{"compound": "O4 Sn1 W1", "space_group": "P4/mmm", "system": "under biaxial strain of +2.4% in the (110) plane", "method": "DFT (PBE)", "remark": "doubtful", "E(ε) − E(0) [meV atom⁻¹]": 18.36}
{"compound": "Al1 In1 N8 Y6", "space_group": "C2/m", "system": "+1.5% uniaxial strain parallel to [100]", "method": "DFT (PBEsol)", "E(ε) − E(0) [meV atom⁻¹]": 2.792, "uniaxial stress σ (positive in tension) [GPa]": 4.492}
{"compound": "Cu1 Ga2 In1 O4", "space_group": "P-6m2", "system": "under biaxial strain of +1.6% in the (10-10) plane", "method": "MACE-MPA-0+D3(BJ) (machine-learned potential)", "E(ε) − E(0) [meV atom⁻¹]": 5.600, "average in-plane normal stress (+ tensile, − compressive) [GPa]": 4.433}
{"compound": "Mn3Co4", "space_group": "R-3m", "system": "-3% biaxial strain in the (0001) plane", "method": "MEAM (force field)", "E(ε) − E(0) [meV atom⁻¹]": 21.53, "average in-plane normal stress (+ tensile, − compressive) [GPa]": -10.69}
{"compound": "AlSb (aluminum antimonide)", "system": "under biaxial strain of -1.2% in the (001) plane", "method": "DFT (PBE)", "E(ε) − E(0) [meV atom⁻¹]": 2.236, "average in-plane normal stress (+ tensile, − compressive) [GPa]": -0.985}
{"compound": "Al1 In3 N4", "space_group": "C2/m", "system": "-1% uniaxial strain parallel to [001]", "method": "DFT (PBEsol)", "E(ε) − E(0) [meV atom⁻¹]": 0.861, "uniaxial stress σ (positive in tension) [GPa]": -2.303}
{"compound": "Ge4 Si1 Sn3", "space_group": "P-43m", "system": "+1.6% (001) biaxial strain, out-of-plane dimension fixed", "method": "PET-MAD-S 1.6 (machine-learned potential)", "E(ε) − E(0) [meV atom⁻¹]": 5.086, "average in-plane normal stress (+ tensile, − compressive) [GPa]": 1.841}
{"compound": "Ba3ZrSn2O9", "space_group": "P4/mmm", "system": "+1% uniaxial strain along [001]", "method": "PET-OMat-S+D3(BJ) (machine-learned potential)", "E(ε) − E(0) [meV atom⁻¹]": 1.043, "uniaxial stress σ (positive in tension) [GPa]": 2.279}
{"compound": "Al1 Ga4 P5", "space_group": "Cm", "system": "under biaxial strain of -1% in the (001) plane", "method": "SevenNet-0 (machine-learned potential)", "E(ε) − E(0) [meV atom⁻¹]": 1.422, "average in-plane normal stress (+ tensile, − compressive) [GPa]": -1.079}
{"compound": "Sr2TiSnO6", "space_group": "Fm-3m", "system": "-1.6% uniaxial strain along [110]", "method": "DFT (PBE)", "E(ε) − E(0) [meV atom⁻¹]": 2.509, "uniaxial stress σ (positive in tension) [GPa]": -3.750}
{"compound": "In3 Ni2", "space_group": "P-3m1", "system": "under biaxial strain of +1% in the (0001) plane", "method": "PET-OMat-S (machine-learned potential)", "E(ε) − E(0) [meV atom⁻¹]": 1.986, "average in-plane normal stress (+ tensile, − compressive) [GPa]": 1.712}
{"compound": "6H-silicon carbide", "system": "under biaxial strain of -2% in the (0001) plane", "method": "MACE-MPA-0 (machine-learned potential)", "E(ε) − E(0) [meV atom⁻¹]": 15.46, "average in-plane normal stress (+ tensile, − compressive) [GPa]": -12.09}
{"compound": "S3 Se1 Sn2", "system": "freestanding sheet, under an in-plane biaxial strain of +1%", "method": "DFT (PBEsol)", "E(ε) − E(0) [meV atom⁻¹]": 2.017, "avg. in-plane σ2D (tension > 0) [N/m]": 0.849}
{"compound": "Mg1 O2 Zn1", "space_group": "P4/mmm", "system": "under biaxial strain of -1.5% in the (001) plane", "method": "DFT (PBEsol)", "E(ε) − E(0) [meV atom⁻¹]": 4.416, "average in-plane normal stress (+ tensile, − compressive) [GPa]": -4.875}
{"compound": "Ga1 In1 Sb2", "space_group": "P3m1", "system": "under biaxial strain of -2% in the (0001) plane", "method": "DFT-LDA", "remark": "doubtful", "E(ε) − E(0) [meV atom⁻¹]": 8.722}
{"compound": "Hf1 Re3 V1 Zr1", "space_group": "P63mc", "system": "+3% (0001) biaxial strain, out-of-plane dimension fixed", "method": "PET-OMat-S (machine-learned potential)", "E(ε) − E(0) [meV atom⁻¹]": 49.33, "average in-plane normal stress (+ tensile, − compressive) [GPa]": 14.40}
{"compound": "CuAu-I GaAlAs2", "system": "under biaxial strain of +2% in the (001) plane", "method": "PET-OMat-S (machine-learned potential)", "E(ε) − E(0) [meV atom⁻¹]": 5.959, "average in-plane normal stress (+ tensile, − compressive) [GPa]": 1.977}
{"compound": "hieratite (potassium hexafluorosilicate)", "system": "uniaxially strained by +1.6% along [001], zero transverse strain", "method": "DFT (PBE)", "E(ε) − E(0) [meV atom⁻¹]": -0.084, "uniaxial stress σ (positive in tension) [GPa]": 0.496}
{"compound": "Ba2InNbO6", "space_group": "P4/mmm", "system": "+1% biaxial strain in the (001) plane", "method": "SevenNet-l3i5 (machine-learned potential)", "E(ε) − E(0) [meV atom⁻¹]": 2.573, "average in-plane normal stress (+ tensile, − compressive) [GPa]": 2.699}
{"compound": "SbI3 (antimony triiodide)", "system": "freestanding sheet, under an in-plane biaxial strain of +1.6%", "method": "DFT-LDA", "E(ε) − E(0) [meV atom⁻¹]": 1.680, "avg. in-plane σ2D (tension > 0) [N/m]": 0.303}
{"compound": "Ga4 S1 Se1 Te2", "space_group": "P3m1", "system": "under biaxial strain of +2.4% in the (0001) plane", "method": "PET-MAD-S 1.6+D3(BJ) (machine-learned potential)", "E(ε) − E(0) [meV atom⁻¹]": 9.015, "average in-plane normal stress (+ tensile, − compressive) [GPa]": 2.220}
{"compound": "Ga2 Ge1 In2 Te5", "space_group": "R3m", "system": "under biaxial strain of -1% in the (0001) plane", "method": "DFT (PBEsol)", "remark": "doubtful", "E(ε) − E(0) [meV atom⁻¹]": 1.287}
{"compound": "Ta2AsP", "space_group": "Imm2", "system": "+4.5% uniaxial strain along [010]", "method": "rev-vdW-DF2", "E(ε) − E(0) [meV atom⁻¹]": 20.80, "uniaxial stress σ (positive in tension) [GPa]": 9.072}
{"compound": "Ge1 Si3", "space_group": "P3m1", "system": "under biaxial strain of +2% in the (10-10) plane", "method": "GFN1-xTB (tight binding)", "E(ε) − E(0) [meV atom⁻¹]": 8.756, "average in-plane normal stress (+ tensile, − compressive) [GPa]": 3.006}
{"compound": "SrLaGaO4 (strontium lanthanum gallate)", "space_group": "I4mm", "system": "+1.5% (110) biaxial strain, out-of-plane dimension fixed", "method": "PBE+D3", "E(ε) − E(0) [meV atom⁻¹]": 5.814, "average in-plane normal stress (+ tensile, − compressive) [GPa]": 4.755}
{"compound": "Bi2 Mg1 Ni2 Ti1", "space_group": "R3m", "system": "under biaxial strain of -2% in the (0001) plane", "method": "DFT (PBEsol)", "E(ε) − E(0) [meV atom⁻¹]": 9.219, "average in-plane normal stress (+ tensile, − compressive) [GPa]": -3.858}
{"compound": "brookite titanium dioxide", "system": "under biaxial strain of -1.5% in the (001) plane", "method": "PET-OMat-S (machine-learned potential)", "E(ε) − E(0) [meV atom⁻¹]": 5.025, "average in-plane normal stress (+ tensile, − compressive) [GPa]": -4.827}
{"compound": "Cd2 Cl3 P3 Zr2", "space_group": "C2/m", "system": "uniaxially strained by +3% along [001], zero transverse strain", "method": "PET-OMAD-S+D3(BJ) (machine-learned potential)", "E(ε) − E(0) [meV atom⁻¹]": 6.492, "uniaxial stress σ (positive in tension) [GPa]": 3.182}
{"compound": "Al1 B1 P2", "space_group": "P-4m2", "system": "under +1.5% shear between [110] and [001]", "method": "PET-OMat-S (machine-learned potential)", "E(ε) − E(0) [meV atom⁻¹]": 1.021, "shear stress τ [GPa]": 1.348}
{"compound": "Co1 Fe2 Mn2", "space_group": "Cm", "system": "+3.6% (001) biaxial strain, out-of-plane dimension fixed", "method": "SevenNet-l3i5 (machine-learned potential)", "E(ε) − E(0) [meV atom⁻¹]": 46.27, "average in-plane normal stress (+ tensile, − compressive) [GPa]": 17.06}
{"compound": "C3 Ge3 Si5 Sn1", "space_group": "P3m1", "system": "-1% uniaxial strain parallel to [0001]", "method": "PET-MAD-S 1.6 (machine-learned potential)", "E(ε) − E(0) [meV atom⁻¹]": 1.259, "uniaxial stress σ (positive in tension) [GPa]": -2.461}
{"compound": "alpha-quartz silica", "space_group": "P3121", "system": "under biaxial strain of -3% in the (0001) plane", "method": "DFT (PBEsol)", "E(ε) − E(0) [meV atom⁻¹]": 6.496, "average in-plane normal stress (+ tensile, − compressive) [GPa]": -2.711}